Calculated properties

formula & symmetry & system & theory & result \\
\hline
ZnZr & No. 221 & - & PBEsol & density of electronic states g(E) within roughly 0.2 eV on either side of the Fermi level 0.278 states/eV per atom; direction-averaged ρλ 50.68 10⁻¹⁶ Ω m² \\
CuPd$_{2}$Nb & No. 123 & - & r²SCAN & density of electronic states g(E) within roughly 0.2 eV on either side of the Fermi level 1.096 states/eV per atom; average Fermi velocity 2.122 10⁵ m/s; degree of spin polarisation around E$_{F}$ 56.75 %; highest spin magnetic moment among all atomic sites 1.126 μ_B \\
SnVS$_{2}$Se$_{2}$ & No. 6 & 6 GPa & LDA & density of electronic states g(E) within roughly 0.2 eV on either side of the Fermi level 0.543 states/eV per atom; degree of spin polarisation around E$_{F}$ 42.60 %; highest spin magnetic moment among all atomic sites 0.715 μ_B \\
Al$_{3}$CoAg$_{2}$ & No. 123 & - & HISS & density of electronic states g(E) within roughly 0.2 eV on either side of the Fermi level 0.122 states/eV per atom; degree of spin polarisation around E$_{F}$ -3.01 %; highest spin magnetic moment among all atomic sites 1.363 μ_B \\
Lu$_{2}$SbTe & No. 123 & - & r²SCAN & density of electronic states g(E) within roughly 0.2 eV on either side of the Fermi level 0.349 states/eV per atom; average Fermi velocity 7.682 10⁵ m/s; G$_{VRH}$ 40.14 GPa; Young's modulus E in the Hill approximation 100.8 GPa; elastic modulus C$_{11}$ 117.0 GPa; elastic modulus C$_{12}$ 70.11 GPa \\
Au$_{5}$Ta & No. 12 & - & HSE06 & density of electronic states g(E) within roughly 0.2 eV on either side of the Fermi level 0.328 states/eV per atom \\
ZnTi$_{4}$ & No. 139 & +2.4% isotropic strain within the (100) plane & HSE06 & density of electronic states g(E) within roughly 0.2 eV on either side of the Fermi level 0.804 states/eV per atom; strain energy per atom 14.66 meV per atom; average of the two in-plane principal stresses (tension taken as positive) 5.608 GPa \\
TiAuZnAl & Pmmm & on the lattice of TiAuZnGa & HSE06 & density of electronic states g(E) within roughly 0.2 eV on either side of the Fermi level 0.414 states/eV per atom; average Fermi velocity 5.677 10⁵ m/s \\
Al$_{5}$Rh$_{2}$Ru$_{3}$ & No. 10 & - & AM05 & density of electronic states g(E) within roughly 0.2 eV on either side of the Fermi level 0.555 states/eV per atom \\
IrTiGe & No. 187 & - & MS-B86bl & density of electronic states g(E) within roughly 0.2 eV on either side of the Fermi level 0.654 states/eV per atom; average Fermi velocity 4.316 10⁵ m/s \\
Cu$_{2}$AuSbS$_{4}$ & No. 121 & -2% uniaxial deformation along [001] & PBEsol & density of electronic states g(E) within roughly 0.2 eV on either side of the Fermi level 0.227 states/eV per atom; strain energy per atom 0.900 meV per atom; uniaxial normal stress (compression negative) -0.746 GPa \\
Ti$_{2}$CSi MAX phase & - & +1% isotropic strain within the (0001) plane & optB86b-vdW & density of electronic states g(E) within roughly 0.2 eV on either side of the Fermi level 0.397 states/eV per atom; strain energy per atom 2.475 meV per atom; average of the two in-plane principal stresses (tension taken as positive) 3.115 GPa \\
MgCuCaSi$_{2}$ & No. 119 & using the CaAgMgSi$_{2}$ cell parameters & PBEsol & density of electronic states g(E) within roughly 0.2 eV on either side of the Fermi level 0.209 states/eV per atom \\
Ga$_{2}$CdZr & No. 123 & - & MS-PBEl & density of electronic states g(E) within roughly 0.2 eV on either side of the Fermi level 0.297 states/eV per atom; average Fermi velocity 7.793 10⁵ m/s \\
In4AuCu & I422 & - & r²SCAN+SOC & density of electronic states g(E) within roughly 0.2 eV on either side of the Fermi level 0.369 states/eV per atom \\
ordered SrZn$_{2}$In$_{0.5}$Ga$_{0.5}$Ge & No. 38 & - & r²SCAN & density of electronic states g(E) within roughly 0.2 eV on either side of the Fermi level 0.224 states/eV per atom \\